Simulation summary

With r²SCAN, we obtain for tantalum beryllium nitride (Ta$_{3}$BeN) [Cmcm, orthorhombic] (wavelength: 633, thickness: 10) a least plasma energy over polarisations of 2.87 eV, a reflectance at 633 nm of 53 %, a plasmonic quality −ε1/ε2 at 633 nm of 0.00, a lightness L* of 76, a redness a* of 1 and a yellowness b* of 4.